Calculated properties

Crystal  Space group  Case  Functional  Remark  Result
Pd₂CuSn₂ intermetallic  P3̄m1, trigonal  keeping the Pd₂AgSn₂ lattice  r²SCAN  without LO-TO splitting  highest phonon wavenumber at q = 0 (without LO–TO splitting) 177 cm^-1
Mg₃Y₂Hf intermetallic  P4/mmm, tetragonal  -  r²SCAN  -  phonon-induced electrical resistivity parallel to the basal plane at room temperature 68.34 micro-ohm cm; c-axis ρe-ph at room temperature 106.1 micro-ohm cm; electron-phonon coupling strength λ 0.379; electronic mean free path at room temperature 3.302 nm
SnGeSi₄  P3m1, trigonal  -  PET-OMAD-S (machine-learned potential)  -  formation energy from the elements 0.09 eV/atom
Ni₂Ga₂Pb intermetallic  P3̄m1, trigonal  -  HSE06  without LO-TO splitting  highest phonon wavenumber at q = 0 (without LO–TO splitting) 249 cm^-1
LaLi₄In intermetallic  Cmmm, orthorhombic  -  r²SCAN  -  intrinsic resistivity at 300 K 45.4 micro-ohm cm
Fr₂CuAgS₃O  Cm, monoclinic  -  AM05+U  -  volume per atom 34.3 Å3/atom
AgTlSnClF₅  P1, triclinic  -  r²SCAN  -  nearest-neighbor distance averaged over Cl atoms 2.442 Å
Te₃Se₅O₁₈  R3, rhombohedral  -  r²SCAN+D3(BJ)  -  formation energy from the elements -0.69 eV/atom
Ta₃W₂Cu intermetallic  P4/mmm, tetragonal  -  LDA  -  electronic DOS in a window of about ±0.4 eV centered on the Fermi energy 0.824 states/eV per atom
GaAl₃As₃Sb  Cm, monoclinic  (100)-plane biaxial strain: -1.5%, cell clamped out of plane  GFN1-xTB (tight binding)  -  strain energy per atom 4.976 meV atom⁻¹; direction-averaged in-plane stress σip (positive for tension) -2.392 GPa
K2PdClBr3  Amm2  -  PBEsol+DMFT  -  calculated bandgap 1.56 eV
Pb₅SSe₂Te₂  R3m, rhombohedral  -  HSE06  -  formation energy from the elements -0.53 eV/atom
Zn₈S₇Se  P3m1, trigonal  -  r²SCAN+rVV10  -  formation energy from the elements -1.00 eV/atom
Cs₃Bi₃Se₅S  Cm, monoclinic  -  r²SCAN+D4  doubtful  hole effective mass (harmonic mean over directions) 1.560 m_e
ZrCoGe (zirconium cobalt germanide)  P4/nmm, tetragonal  -  BEEF-vdW  -  calculated bandgap 0.00 eV
HfNb2C2  Immm  -  MACE-MPA-0 (machine-learned potential)  without LO-TO splitting  highest phonon wavenumber at q = 0 (without LO–TO splitting) 646 cm^-1
BaIr₂O₆ (barium iridium oxide)  P3̄1m, trigonal  -  MS-B86bl  -  formation energy from the elements -1.12 eV/atom
SrGa₅ intermetallic  P6/mmm, hexagonal  -  rev-vdW-DF2  -  electronic DOS in a window of about ±0.2 eV centered on the Fermi energy 0.443 states/eV per atom
tetragonal barium dioxide  -  -4.5% (110) biaxial strain  HSE06  -  calculated Eg (direct) 3.723 eV; strain energy per atom 39.25 meV atom⁻¹; direction-averaged in-plane stress σip (positive for tension) -9.292 GPa
KAlSeTe  I2₁2₁2₁, orthorhombic  -  r²SCAN  -  d_max from Te to its first coordination shell 2.622 Å
Ga₅P₃Sb₂  R3m, rhombohedral  (112̄0)-plane biaxial strain: +3%, cell clamped out of plane  r²SCAN  -  minimum optical phonon frequency ω_min at the Γ point (imaginary modes negative) 42.09 cm^-1
Ni₅Ag intermetallic  P4/mmm, tetragonal  -  PBEsol  -  electronic DOS in a window of about ±0.2 eV centered on the Fermi energy 1.501 states/eV per atom; spin polarisation of the electronic states near the Fermi level -76.77 %; Voigt–Reuss–Hill shear modulus 81.04 GPa; isotropic Young's modulus in the Voigt–Reuss–Hill (VRH) scheme 214.0 GPa; elastic modulus C11 330.6 GPa; elastic modulus C12 106.8 GPa
Pb₃SnSTe₃  R3m, rhombohedral  -  PET-MAD-S 1.6 (machine-learned potential)  -  formation energy from the elements -0.49 eV/atom
312 MAX phase Ti₃C₂Ge  -  -0.8% (0001) biaxial strain  r²SCAN+SOC  -  volume per atom 12.1 Å3/atom
HfAg₂In intermetallic  Fm3̄m, cubic  -  LDA (VWN)  -  electronic DOS in a window of about ±0.2 eV centered on the Fermi energy 0.361 states/eV per atom; average electron speed at the Fermi level 6.995 10⁵ m/s
CsZn₄BiAs₂ (cesium zinc bismuth arsenide)  P4/mmm, tetragonal  at a pressure of 2 GPa  PBEsol  -  electronic DOS in a window of about ±0.2 eV centered on the Fermi energy 0.173 states/eV per atom
Y₃InS₆ (yttrium indium sulfide)  R3, rhombohedral  -  LDA  -  minimum optical phonon frequency ω_min at the Γ point (imaginary modes negative) 73.38 cm^-1
TiNbMoIr intermetallic  F4̄3m, cubic  -  BEEF-vdW  without LO-TO splitting  highest phonon wavenumber at q = 0 (without LO–TO splitting) 242 cm^-1
Ti₃Pt₃PbSi₂ (titanium platinum lead silicide)  Imm2, orthorhombic  -  rev-vdW-DF2  -  calculated bandgap 0.92 eV
VWGe₂Si₂  P4mm, tetragonal  -  WC  -  electronic DOS in a window of about ±0.2 eV centered on the Fermi energy 0.338 states/eV per atom
In2Ga2AlN5  I-4m2  -  LDA  -  calculated Eg (direct) 0.874 eV
HSbS2  C2/m  -  r²SCAN+D3(BJ)  -  formation energy from the elements -0.30 eV/atom